Simulation summary

Fe<sub>3</sub>Ni<sub>3</sub>Sb<sub>4</sub> (Pm, no. 6) | r2SCAN+rVV10 (remark: the magnetic order is undecided) | maximum atomic magnetic moment μ<sub>max</sub> 2.83 μB | μ<sub>0M</sub> 0.56 T | Fermi-level spin polarization magnitude 21 % | FM stabilisation energy against the most favourable competing order 0.0 meV per magnetic atom
Ca3Ti2VN6 (P-1) | r2SCAN | maximum atomic magnetic moment μ<sub>max</sub> 0.61 μB | μ<sub>0M</sub> 0.00 T | FM stabilisation energy against the most favourable competing order -25 meV per magnetic atom
Fe<sub>2</sub>PdAg (P4/nmm, no. 129) | r2SCAN (remark: the magnetic order is undecided) | maximum atomic magnetic moment μ<sub>max</sub> 3.20 μB | μ<sub>0M</sub> 0.54 T | Fermi-level spin polarization magnitude 5 % | FM stabilisation energy against the most favourable competing order -1 meV per magnetic atom
Mn<sub>3</sub>BeB<sub>16</sub> (P2/m, no. 10) | r2SCAN (remark: the magnetic order is undecided) | maximum atomic magnetic moment μ<sub>max</sub> 0.78 μB | μ<sub>0M</sub> 0.00 T | Fermi-level spin polarization magnitude 0.00 % | FM stabilisation energy against the most favourable competing order -2 meV per magnetic atom